First-principles data

Formula	Space group	System	Theory	Remark	Work function [eV]
CuAlPBr	R3m, No. 160	2D form, 1-layer slab	DFT (LDA)	doubtful	4.51
CaSi	-	(001) surface slab, ca. 8 Å thick, outermost calcium exchanged for lanthanum	r2SCAN+D3(BJ)	-	2.47